First-principles data

Calculations on TlAgS (No. 62) with HSE06 yield a computed Eg (direct) of 1.12 eV, a density of 7.55 g cm⁻³ and a formation energy with respect to competing phases of 13 meV/atom.